First-principles data

Q: What does DFT (r2SCAN) give for CoAlB (P-62m)?
A: The density is 5.67 g/cm³, the energy above competing phases is 79 meV/atom, the cohesive energy is 5.12 eV/atom and the states at Fermi level is 0.35 per eV per atom.

Task: estimate the DFT (r2SCAN) result for La2MgAl (Fm-3m).
Answer: shear modulus 26 GPa and Young's modulus 65 GPa

Q: What does DFT (r2SCAN) give for K5Ba4Ru2Nb8O30 (P4/m) (remark: the magnetic order is undecided)?
A: The lead of parallel spins over the best other order is -4 meV per magnetic atom.

Task: estimate the DFT (r2SCAN) result for Co2PdS4 (Imma).
Answer: volume 16.0 Å³/atom

Q: What does DFT (r2SCAN) give for MnFe2IrB2 (I41md)?
A: The shear modulus is 133 GPa and the Young's modulus is 324 GPa.

Q: What does r2SCAN+rVV10 give for Mn2TeCl2 (I-4m2)?
A: The volume is 26.8 Å³/atom.

Task: estimate the DFT (r2SCAN) result for K3MoCr2H12 (C2/m) (remark: the magnetic order is undecided).
Answer: net magnetic moment 0.00 μB/atom

Task: estimate the r2SCAN+rVV10 result for Mg5Be7As8 (P-42m).
Answer: net magnetic moment 0.00 μB/atom